We ran r2SCAN+U on monoclinic K3Ce2YO6 in C2/m and found that its average volume of potassium atoms by Bader partitioning is 19.4 Å^3, its average volume of cerium atoms by Bader partitioning is 18.4 Å^3, its average volume of yttrium atoms by Bader partitioning is 13.0 Å^3 and its average volume of oxygen atoms by Bader partitioning is 16.7 Å^3.
When Pr2Co15Al2 in R-3m is calculated with r²SCAN, the average volume of praseodymium atoms by Bader partitioning is 18.2 Å^3, the average volume of cobalt atoms by Bader partitioning is 13.4 Å^3 and the average volume of aluminum atoms by Bader partitioning is 7.4 Å^3.